First-principles data

We ran DFT (PBEsol) on SrMgSbH [P3m1, #156] and found that its electron band mass is 0.26 m_0.
When CaCuBiTe3 [P2_1/m, #11] is calculated with optB88-vdW (remark: doubtful), the electron band mass is 0.31 m_0.
When BeZn3Hg2S5Se [Cm, #8] is calculated with r2SCAN+rVV10, the electron band mass is 0.15 m_0.
When Cu4Zr2Se3S3 [Cm] is calculated with r2SCAN+D3(BJ), the electron band mass is 0.66 m_0.